[DFT-r2SCAN] trimolybdenum silicide (Pm-3n, no. 223), La_Si: La Bader charge = 0.38 e, La site moment, m(La) = 0 μ_B, relaxation volume = 15.1 Å3, minimum La-Mo distance = 2.85 Å
[DFT-r2SCAN] single interstitial La atom in a-HfSiO4, charge state +3, averaged over cells (remark: a learned potential made the glass): La Bader charge, initial configuration of migration = 2.29 e, M_tot (initial state of migration) = 0.0 μ_B, distance from La to its nearest atom at the start of migration = 2.37 Å, strain energy of the amorphous host at the initial state of the hop = 3.27 eV
[DFT-r2SCAN] hexagonal lanthanum oxide, Hf_La-O_i complex, in the q = -1 charge state: average Bader charge of 2 La atoms 4.4 Å from the defect center = 2.08 e, net Bader charge of one lanthanum atom located 4.5 Å from the centre of the defect = 2.09 e, average Bader charge of 3 La atoms 5.2 Å from the defect center = 2.08 e, net Bader charge of one lanthanum atom located 5.6 Å from the centre of the defect = 2.06 e
[DFT-r2SCAN] borosilicate glass with four B for every 15 Si, containing one interstitial La atom, charge state +1, averaged over cells (remark: the glass is a bond-switching model): La Bader charge, initial configuration of migration = 2.24 e, M_tot (initial state of migration) = 0.0 μ_B, distance from La to its nearest atom at the start of migration = 2.15 Å, strain energy of the amorphous host at the initial state of the hop = 8.94 eV
[DFT-r2SCAN] molybdenum monocarbide (P-6m2, no. 187), vacancy-assisted La migration, substitutional on the Mo site, paired with V_Mo: lanthanum Bader net charge in the minimum-energy state = 1.31 e, m_La, lowest-energy state = 0 μ_B, relaxation volume Ω_rel of the lowest-energy state = 6.3 Å3, shortest La-C distance in the lowest-energy state = 2.30 Å, shortest La-Mo distance in the lowest-energy state = 2.91 Å
[DFT-r2SCAN] an extra La atom in amorphous ZrSiO4, charge +3, mean over cells (remark: a learned potential made the glass): La Bader charge, initial configuration of migration = 2.30 e, M_tot (initial state of migration) = 0.0 μ_B, distance from La to its nearest atom at the start of migration = 2.31 Å, strain energy of the amorphous host at the initial state of the hop = 3.45 eV